Calculated properties

With DFT-r2SCAN, we obtain for monoclinic W3Mo8 [C2/m, No. 12] a density of states within about 0.4 eV of the Fermi energy of 0.545 states/eV per atom.

With DFT-PBEsol, we obtain for substitutional Hf on the vanadium site (Hf_V) in tetragonal V4Cr3Ir [P4/mmm, No. 123] (1 in 16) a density of states within about 0.4 eV of the Fermi energy of 0.638 states/eV per atom.

Calculations on Ti substituting for Cr (site 1 of 3) in W5Cr3N8 [P3m1] (16.7% Ti) with DFT-HSE06 yield a density of states within about 0.4 eV of the Fermi energy of 0.265 states/eV per atom, a degree of spin polarisation around E_F of 10.74 %, a total spin magnetic moment of the cell of 11.32 Bohr magnetons and a maximum local spin moment of 2.013 Bohr magnetons.

Calculations on a neutral Cu-site vacancy (V_Cu) in trigonal Ca3Cu2Ni2As4 [P-3m1, No. 164] (33-atom cell) with DFT-r2SCAN yield a density of states within about 0.4 eV of the Fermi energy of 0.412 states/eV per atom.